DFT results

The (11-20) face of C1 Ca1 F1 K1 O3 (space group P-6m2, no. 187) (10.3 Å thick) was studied in PBE, where its electron affinity (EA) equals 1.7 eV.
Within PBE, a two-dimensional (2D) nanosheet of Bi1 Sb1 Se3 (space group R3m, no. 160) (1 ML) is found to have an electron affinity (EA) of 4.9 eV.
The (110) face of Cs1 F6 Ge1 Rb1 (space group F-43m, no. 216) (6.4 Å thick) was studied in HSE06@PBE, where its electron affinity (EA) equals 1.6 eV.
A thin (010)-oriented layer of ordered Mg0.5Zn0.5O (~11 Å thick ({10-10} of the parent hexagonal lattice), outermost Mg replaced by Sn) was studied in PBEsol, where its electron affinity (EA) equals 3.4 eV.